First-principles data

interstitial O in amorphous In-Ga oxide (In:Ga = 1:1), at a site where it rests at charge 0 as a peroxide ion, with O bonded to Ga at 1.93 Å, Ga at 1.94 Å, and O bonded to Ga at 1.98 Å, In at 2.15 Å, Fermi level at the conduction band minimum, against ½O2 by HSE06 (relaxed in HSE06) (remark: a learned potential made the glass; not checked against measurements, and a related check on crystals missed; one site in one model) → formation energy of the defect in the 0 charge state 1.23 eV
dissociation of adsorbed CCHCHC into 2 adsorbed CHC on the Al/Ni-terminated NiAl(110) surface by harmonic transition-state theory on r2SCAN+rVV10//rev-vdW-DF2 (remark: the same calculation in rev-vdW-DF2 missed its lab check on barriers) → log10 of the forward rate coefficient in s⁻¹ at 200 °C -0.4, log10 of the forward rate coefficient in s⁻¹ at 300 °C 1.9, log10 of the forward rate coefficient in s⁻¹ at 400 °C 3.5, log10 of the site-normalized backward rate constant in s⁻¹ at unit coverages, 300 °C 2.4
H-covered Ge(111), reaction SiH3(g) + H* → SiH4(g) (abstraction by a radical) at a surface Ge atom, 1.25 nm² cell by HSE06-D3(BJ)//r2SCAN+rVV10 with a ωB97M-V cluster correction (remark: not checked against measurements; its electronic state is in doubt) → product-complex energy relative to the separated reactants (products adsorbed, not yet desorbed) -1.15 eV, ΔE<sub>des</sub> of the gaseous product 0.21 eV
gas-phase dissociative electron attachment e⁻ + 1,3-C4F6 → CF2CFCFCF + F⁻, parent molecule: hexafluoro-1,3-butadiene by ωB97M-V//ωB97X-D3(BJ) (remark: not checked against measurements) → thermodynamic threshold (T = 0 K) 2.22 eV
Ir [Fm-3m], free-standing 0.68 nm thick (110) film, 5 atomic layers, with 9.5 H atoms/nm² adsorbed in an ordered layer on the top face by DFT (r2SCAN) (remark: magnetic here, unlike the bulk, perhaps spuriously; functionals differ widely on its moments) → maximum magnetic moment per atomic site 0.37 μB, minimum atomic magnetic moment m<sub>min</sub> (negative when opposite to the largest moment) 0.00 μB, sum of local magnetic moments per 6-atom cell 0.74 μB
InGaZnO<sub>4</sub> in a low-density amorphous state at 5.53 g/cm³, O atom (bonded to 1 In, 1 Ga and 1 Zn; to 1 In, 1 Ga and 2 Zn without the defect; 1.59 Å from the defect) at interstitial H (charge -1; as a hydroxyl; nearest metals Zn at 2.4 Å, Zn at 2.5 Å, Zn at 2.7 Å, In at 3.2 Å and Ga at 3.3 Å) by DFT (r2SCAN) (remark: such values missed their lab check; a learned potential made the glass; it may ionize in a larger cell; metals trap two of the electrons, and in HSE06 such forms are almost never as stable as charge +1; includes a lasting rearrangement of the glass) → ¹⁷O QCC (C_Q) -2.59 MHz, asymmetry parameter η of the electric field gradient tensor 0.83
free pair of neutral rubidium and cesium atoms, most stable electronic state found within the spin-unrestricted approach by scalar-relativistic Hartree-Fock (remark: unlike r2SCAN's) → number of spin-up minus spin-down electrons with the atoms 0.5 Å apart 4, number of spin-up minus spin-down electrons with the atoms 0.6 Å apart 4, number of spin-up minus spin-down electrons with the atoms 1.1 Å apart 2, number of spin-up minus spin-down electrons with the atoms 1.2 Å apart 4, number of spin-up minus spin-down electrons with the atoms 1.3 Å apart 4
LuMo6S8 [R-3], r2SCAN structure by r2SCAN + SOC + Boltzmann transport with a constant mean free path (remark: the same calculation in r2SCAN missed its lab check; so anisotropic that a polycrystal's value can lie far from the mean) → 295 K ordinary Hall coeff. (low field, B along a, − for electrons, + for holes) 12.0 ×10⁻¹⁰ m³/C, low-field ordinary Hall coeff. (295 K, B ∥ c, n-type negative) 24.2 ×10⁻¹⁰ m³/C, ordinary Hall coefficient R<sub>0</sub> in the weak-field limit at 295 K, averaged over directions (negative for electron-like carriers) 16.1 ×10⁻¹⁰ m³/C